First-principles data

When RhCo in P-6m2 is calculated with LDA, the N(E) within ~0.2 eV of E_F is 1.143 states/eV per atom, the average band velocity magnitude at E_F is 3.508 10⁵ m/s, the DOS spin polarization near E_F is -8.65 % and the largest local magnetic moment (spin contribution) is 1.847 μB.
We ran PBEsol on intermetallic FePtNi in P3m1 (under biaxial strain of -1% in the (0001) plane) and found that its N(E) within ~0.2 eV of E_F is 0.817 states/eV per atom, its average band velocity magnitude at E_F is 4.229 10⁵ m/s, its DOS spin polarization near E_F is -56.68 %, its largest local magnetic moment (spin contribution) is 2.784 μB, its strain energy per atom is 4.484 meV/atom and its avg. in-plane stress (+ = tension) is -5.265 GPa.